First-principles data

Calculations on V_O with added H near the a-La₂O₃/a-SiO₂ interface (0.3 angstroms inside the SiO₂ (amorphous) from interface 1) with r2SCAN (remark: one site in one model; a metastable level in HSE06; includes a wider rearrangement of the stack; its depth differs with its charge; the same calculation in HSE06 missed its lab check) yield a (0/-1) charge transition level above the a-La₂O₃ VBM of 2.83 eV.